GGA-PBEsol predicts that GdAg2 (space group I4/mmm) has a net magnetic moment of 2.38 μB/atom.